Simulation summary

With DFT (PBEsol), we obtain for Sb in Cu at 300 °C and +1.5 GPa (remark: positive pressure is hydrostatic tension) a solute relaxation volume of 10.9 Å3 and a pre-exponential frequency factor of 3.22 THz.